Computed values

Task: estimate the DFT (LDA) result for a bilayer of PtSSe (Se-Pt-S from the bottom) on H-MoTe2 midway between AbA BcA and AbA CaB stacking (stacking sequence read from the bottom up, capital letters denote anions, lattice-matched by strain) (remark: not checked against measurements).
Answer: energy relative to AbA BcA stacking 29.04 meV per unit cell, interlayer spacing between the facing atomic planes 3.245 Å and electrostatic potential step (vacuum above minus below) -833.3 mV